{"compound": "Ti12ZnGa3", "space_group": "P4/mmm", "system": "neutral Zn antisite on the Ti site (site 2 of 5), 32 atoms per supercell", "method": "r2SCAN+SOC", "DOS within ~0.4 eV of E_F [states/eV per atom]": 1.016}